Simulation summary

Tricarbonyl(trimethylenemethane)ruthenium adsorbed on a full inhibitor layer of aniline (bound by aniline + OH* → C6H6N* + H2O; 3.3 per nm²) on hydroxylated hexagonal La2O3(0001), with 10.0 OH per nm² (1.20 nm² cell, gas at 10 Pa) was studied in transition-state theory on rev-vdW-DF2//r²SCAN+rVV10 (remark: not checked against measurements; the slab has a lower form; the surface has many forms, and lower ones may exist; with estimated vibrations), where its common logarithm of the fraction of sites occupied by the intact molecule at equilibrium at 250 °C, disregarding reactions equals -8.4.

Within transition-state theory on rev-vdW-DF2//r²SCAN+rVV10, Hf(NO3)4 adsorbed on a full inhibitor layer of butanethiol (bound by BuSH → C4H9S* + ½ H2; 6.1 per nm²), less one molecule per cell, on bare (110) face of tungsten (supercell area 1.48 nm², p_gas = 10 Pa) (remark: not checked against measurements; the adsorbed precursor is ionized, so this holds only at about one per cell; the reference layer relaxed to a lower form; with estimated vibrations) is found to have a common logarithm of the fraction of sites occupied by the intact molecule at equilibrium at 250 °C, disregarding reactions of -5.1.

Within transition-state theory on HSE06-D3(BJ)//r²SCAN+rVV10, bis(ethylbenzene)molybdenum adsorbed on wurtzite CoO(0001) with 5.7 bridging OH per nm² (a model of cobalt's native oxide) (1.40 nm² cell, gas at 10 Pa) (remark: not checked against measurements) is found to have a common logarithm of the fraction of sites occupied by the intact molecule at equilibrium at 250 °C, disregarding reactions of -4.8.

Within transition-state theory on optB88-vdW//r²SCAN+rVV10, H2 adsorbed on AlN(0001), with NH2 on three in four of the top Al atoms and NH3 on the rest, carrying the product of RuCpEt(CO)2 → Ru(C5H5)Et(CO)* + CO (supercell area 1.00 nm², p_gas = 10 Pa) (remark: not checked against measurements; the polar slab has an unscreened field; the precursor's own reaction is doubtful) is found to have a common logarithm of the fraction of sites occupied by the intact molecule at equilibrium at 250 °C, disregarding reactions of -6.7.

Hf(NO3)4 adsorbed on a full inhibitor layer of butanethiol (bound by BuSH + OH* → C4H9S* + H2O; 3.3 per nm²), less one molecule per cell, on amorphous HfO2 with 6.7 OH per nm² (1.19 nm² cell, gas at 10 Pa) was studied in transition-state theory on optB88-vdW//r²SCAN+rVV10 (remark: not checked against measurements; one patch of a glass that a learned potential made; with estimated vibrations), where its common logarithm of the fraction of sites occupied by the intact molecule at equilibrium at 250 °C, disregarding reactions equals 0.0.

Tetrakis(dimethylamido)zirconium adsorbed on a full inhibitor layer of acetylacetone (enol) (bound by Hacac + OH* → C5H7O2* + H2O; 3.0 per nm²) on hydroxylated m-ZrO₂(-111) with 4.5 bridging OH/nm² (supercell area 1.33 nm², p_gas = 10 Pa) was studied in transition-state theory on HSE06-D3(BJ)//r²SCAN+rVV10 (remark: not checked against measurements; with estimated vibrations), where its common logarithm of the fraction of sites occupied by the intact molecule at equilibrium at 250 °C, disregarding reactions equals -9.2.

HfCl4 adsorbed on a full inhibitor layer of (dimethylamino)trimethylsilane (bound by SiMe3(NMe2) + H* → SiC3H9* + C2H7N; 2.5 per nm²), less one molecule per cell, on hydroxylated α-cristobalite SiO₂(101) (4.9 single silanols/nm²) (supercell area 1.63 nm², p_gas = 10 Pa) was studied in transition-state theory on rev-vdW-DF2//r²SCAN+rVV10 (remark: not checked against measurements; with estimated vibrations), where its common logarithm of the fraction of sites occupied by the intact molecule at equilibrium at 250 °C, disregarding reactions equals -5.3.

Within transition-state theory on rev-vdW-DF2//r²SCAN+rVV10, MoCl5 adsorbed on a full inhibitor layer of butanethiol (bound by BuSH → C4H9S* + ½ H2; 5.6 per nm²), less one molecule per cell, on bare (110) face of copper (supercell area 1.08 nm², p_gas = 10 Pa) (remark: not checked against measurements; it binds more strongly between the inhibitors; the adsorbed precursor is ionized, so this holds only at about one per cell; with estimated vibrations) is found to have a common logarithm of the fraction of sites occupied by the intact molecule at equilibrium at 400 °C, disregarding reactions of -4.8.

Within transition-state theory on ωB97M-V//r²SCAN+rVV10, H2 adsorbed on amorphous Si3N4 with 4.3 NH2 and 4.3 NH per nm², carrying the product of N-H* + Ru(acac)2(CO)2 → N-Ru(acac)(CO)2* + Hacac (supercell area 2.33 nm², p_gas = 10 Pa) (remark: not checked against measurements; one patch of a glass that a learned potential made; the precursor's own reaction is doubtful; the slab has a lower form) is found to have a common logarithm of the fraction of sites occupied by the intact molecule at equilibrium at 250 °C, disregarding reactions of -5.2.

Tricarbonyl(trimethylenemethane)ruthenium adsorbed on a full inhibitor layer of pentanenitrile (bound by BuCN → C5H8N* + ½ H2; 2.8 per nm²) on bare TiN(100) (1.78 nm² cell, gas at 10 Pa) was studied in transition-state theory on rev-vdW-DF2//r²SCAN+rVV10 (remark: not checked against measurements; its electronic state is in doubt; with estimated vibrations), where its common logarithm of the fraction of sites occupied by the intact molecule at equilibrium at 250 °C, disregarding reactions equals -8.5.

Within transition-state theory on ωB97M-V//r²SCAN+rVV10, trimethylindium adsorbed on a full inhibitor layer of aniline (bound by aniline + OH* → C6H6N* + H2O; 4.5 per nm²) on amorphous Al₂O₃ with 7.2 OH/nm² (supercell area 1.11 nm², p_gas = 10 Pa) (remark: not checked against measurements; one patch of a glass that a learned potential made; the slab has a lower form; with estimated vibrations) is found to have a common logarithm of the fraction of sites occupied by the intact molecule at equilibrium at 250 °C, disregarding reactions of -7.9.

Within transition-state theory on r²SCAN+rVV10, MoCl5 adsorbed on a full inhibitor layer of aniline (bound by aniline → C6H6N* + ½ H2; 2.4 per nm²), less one molecule per cell, on bare Ta(110) (1.23 nm² cell, gas at 10 Pa) (remark: not checked against measurements; with estimated vibrations) is found to have a common logarithm of the fraction of sites occupied by the intact molecule at equilibrium at 400 °C, disregarding reactions of 0.0.

Within transition-state theory on HSE06-D3(BJ)//r²SCAN+rVV10, HfCl4 adsorbed on a full inhibitor layer of bis(dimethylamino)dimethylsilane (bound by SiMe2(NMe2)2 + H* → SiC4H12N* + C2H7N; 2.0 per nm²) on a-MoO₃ surface (4.1 OH nm⁻²) representing the native oxide of molybdenum (supercell area 1.46 nm², p_gas = 10 Pa) (remark: not checked against measurements; one patch of a glass that a learned potential made; with estimated vibrations) is found to have a common logarithm of the fraction of sites occupied by the intact molecule at equilibrium at 250 °C, disregarding reactions of -4.8.

Within transition-state theory on r²SCAN+rVV10, H2 adsorbed on Cu2O(100) with 5.6 bridging OH per nm² (a model of copper's native oxide), carrying the product of Ru(C6H6)(chd) → C12H13Ru* + H* (by C-H scission, and then H2O leaves to the gas, taking the surface's OH with it) (1.43 nm² cell, gas at 10 Pa) (remark: not checked against measurements; the precursor's own reaction is doubtful) is found to have a common logarithm of the fraction of sites occupied by the intact molecule at equilibrium at 250 °C, disregarding reactions of -7.9.

Within transition-state theory on r²SCAN+rVV10, bis(ethylbenzene)molybdenum adsorbed on bare C54-TiSi2(001) (1.57 nm² cell, gas at 10 Pa) (remark: not checked against measurements; a structure isn't fully relaxed; the adsorbed molecule has a nearly broken bond; the slab has a lower form) is found to have a common logarithm of the fraction of sites occupied by the intact molecule at equilibrium at 250 °C, disregarding reactions of 0.0.

Within transition-state theory on optB88-vdW//r²SCAN+rVV10, AlCl3 adsorbed on a full inhibitor layer of butanethiol (bound by BuSH → C4H9S* + ½ H2; 5.9 per nm²) on bare (110) face of molybdenum (supercell area 1.54 nm², p_gas = 10 Pa) (remark: not checked against measurements; with estimated vibrations) is found to have a common logarithm of the fraction of sites occupied by the intact molecule at equilibrium at 250 °C, disregarding reactions of -7.5.